Computed values

PBE+U predicts that MnZnO2 (No. 156) (remark: not the ground state) has a magnetic moment of 1.25 μB per atom.

DFT (PBE) gives zinc-blende tin carbide (No. 216) a Poisson's ratio (Hill average) of 0.210, a Vickers hardness (empirical estimate) of 12.18 GPa, a longitudinal speed of sound in a polycrystal of 5.844 km/s, a transverse speed of sound in a polycrystal of 3.540 km/s and an elastic Debye temperature of 454.2 K.

DFT (PBE) predicts that ordered Ba1.5Sr0.5Bi (No. 71) (biaxially strained by +0.75% in the (010) plane) has a longest distance from Ba to its first shell of neighbours of 4.680 Å and a strain normal to the (010) plane of -0.474 %.

HSE06@PBE gives InGa3Al2P2As4 (No. 1) (under uniaxial strain of +1% in the [100] direction) a computed smallest direct gap of 1.774 eV.

rVV10 gives tin telluride (No. 166) (lattice fixed to that of GeTe) (remark: doubtful) a density of states within about 0.2 eV of the Fermi level of 0.095 states/eV per atom.

In experiments on MgF2 (P42/mnm), the optical gap is 11.8 eV (single crystal). PW91 predicts that rutile MgF2 (P42/mnm) has a computed smallest direct gap of 6.913 eV.

DFT (PBEsol) predicts that TaReSi (No. 46) has a volume of 14.8 Å³ per atom.

r2SCAN meta-GGA gives Cd3BeS3Se (No. 160) a computed smallest direct gap of 1.972 eV.

DFT (PBEsol) gives Ti2WVSi4 (No. 47) a volume of 13.8 Å³ per atom.

vdW-DF2 gives MoVS3Se (No. 156) (uniaxial strain ∥ [1-100]: +1.5%, transverse dimensions constant) a magnetic moment of 0.14 μB per atom.

DFT (PBEsol) gives InGa4Al3Sb8 (No. 160) (biaxially strained by -1.2% in the (10-10) plane) a lattice constant c of 84.61 Å, a density of 5.161 g/cm³, a mean distance to the nearest neighbour of 2.645 Å, a shortest distance from Sb to its first shell of neighbours of 2.621 Å, a longest distance from Sb to its first shell of neighbours of 2.789 Å and a strain normal to the (10-10) plane of 0.862 %.

PET-OMAD-S (machine-learned potential) predicts that Ca2CdH6 (No. 139) has a shear modulus (Hill average) of 10.97 GPa, a Young's modulus (Hill average) of 30.55 GPa, an elastic constant C11 of 105.9 GPa, an elastic constant C12 of 8.54 GPa, an elastic constant C13 of 33.67 GPa and an elastic constant C33 of 65.27 GPa.